Computed values

- gas-phase dissociative ionization e⁻ + FeCpEt(CO)2 → FeCpEt(CO)⁺ + CO + 2 e⁻: B2GP-PLYP-D3(BJ)//ωB97X-D3(BJ) (remark: not checked against measurements; spin-contaminated) thermochemical threshold energy at 0 K 9.00 eV
- gas-phase ion-pair formation e⁻ + TeH(hmds) → Te(hmds)⁺ + H⁻ + e⁻, hmds: bis(trimethylsilyl)amido: B2GP-PLYP-D3(BJ)//ωB97X-D3(BJ) (remark: not checked against measurements) thermochemical threshold energy at 0 K 9.11 eV
- gas-phase ion-pair formation e⁻ + GaCp3 → GaCp2⁺ + Cp⁻ + e⁻: r2SCAN-D4//ωB97X-D3(BJ) (remark: not checked against measurements) thermochemical threshold energy at 0 K 6.59 eV
- gas-phase dissociative ionization e⁻ + PtF(acac) → Pt(acac)⁺ + F + 2 e⁻, acac: acetylacetonato: r2SCAN-D4//ωB97X-D3(BJ) (remark: not checked against measurements) thermochemical threshold energy at 0 K 11.50 eV
- the gas-phase dissociative ionization e⁻ + Ru(CO)2(tBu-dad) → Ru(CO)2⁺ + tBu-dad + 2 e⁻, tBu-dad: 1,4-di-tert-butyl-1,4-diazabutadiene: PBE0-D3(BJ)//ωB97X-D3(BJ) (remark: not checked against measurements; a ground state's spin is unsure) thermochemical threshold energy at 0 K 10.41 eV
- gas-phase dissociative ionization e⁻ + P(SMe)3 → P(SMe)2⁺ + SMe + 2 e⁻: r2SCAN-D4//ωB97X-D3(BJ) (remark: not checked against measurements) thermochemical threshold energy at 0 K 9.19 eV
- dissociative attachment of an electron to the isolated 1:1 tetrahydrofuran adduct of Co(CO)$_{2}$(NO) to give the Co(CO)$_{2}$(NO)⁻ anion and free THF, thf: tetrahydrofuran: ωB97M-V//ωB97X-D3(BJ) (remark: not checked against measurements; spin-contaminated) thermochemical threshold energy at 0 K -0.80 eV
- gas-phase ion-pair formation e⁻ + MnCp(C2H4)(CO)2 → Mn(C2H4)(CO)2⁺ + Cp⁻ + e⁻: B2GP-PLYP-D3(BJ)//ωB97X-D3(BJ) (remark: not checked against measurements; the double hybrid and the other functionals disagree) thermochemical threshold energy at 0 K 9.66 eV
- gas-phase ion-pair formation e⁻ + La(NMe2)2(OH) → La(NMe2)(OH)⁺ + NMe2⁻ + e⁻: PBE0-D3(BJ)//ωB97X-D3(BJ) (remark: not checked against measurements) thermochemical threshold energy at 0 K 7.52 eV
- gas-phase dissociative electron attachment e⁻ + Pt(CO)2(py) → Pt(CO)(py)⁻ + CO, py: pyridine: r2SCAN-D4//ωB97X-D3(BJ) (remark: not checked against measurements) thermochemical threshold energy at 0 K -0.06 eV
- gas-phase dissociative ionization e⁻ + SnMe3(NiPr2) → SnMe2(NiPr2)⁺ + CH3 + 2 e⁻: PBE0-D3(BJ)//ωB97X-D3(BJ) (remark: not checked against measurements) thermochemical threshold energy at 0 K 8.50 eV
- the gas-phase dissociative ionization e⁻ + NiMe2(cod) → NiMe(cod) + CH3⁺ + 2 e⁻, cod: 1,5-cyclooctadiene: B2GP-PLYP-D3(BJ)//ωB97X-D3(BJ) (remark: not checked against measurements; spin-contaminated) thermochemical threshold energy at 0 K 12.19 eV
- the gas-phase ion-pair formation e⁻ + Zr(OMe)3(OSiMe3) → Zr(OMe)3⁺ + OSiMe3⁻ + e⁻: B2GP-PLYP-D3(BJ)//ωB97X-D3(BJ) (remark: not checked against measurements) thermochemical threshold energy at 0 K 8.68 eV
- gas-phase dissociative electron attachment e⁻ + Fe(iPr-amd)2 → Fe(iPr-amd) + iPr-amd⁻, iPr-amd: N,N'-diisopropylacetamidinato: B2GP-PLYP-D3(BJ)//ωB97X-D3(BJ) (remark: not checked against measurements; a ground state's spin is unsure) thermochemical threshold energy at 0 K 2.45 eV
- the gas-phase dissociative ionization e⁻ + Cr(CO)5(CNMe) → Cr(CO)4(CNMe)⁺ + CO + 2 e⁻, CNMe: methyl isocyanide: ωB97M-V//ωB97X-D3(BJ) (remark: far from the other functionals; the double hybrid and the other functionals disagree; a ground state's spin is unsure) thermochemical threshold energy at 0 K 8.13 eV
- gas-phase dissociative ionization e⁻ + Zn(dmp)2 → Zn(dmp) + dmp⁺ (rearranged) + 2 e⁻, dmp: 3-dimethylaminopropyl: r2SCAN-D4//ωB97X-D3(BJ) (remark: not checked against measurements) thermochemical threshold energy at 0 K 8.21 eV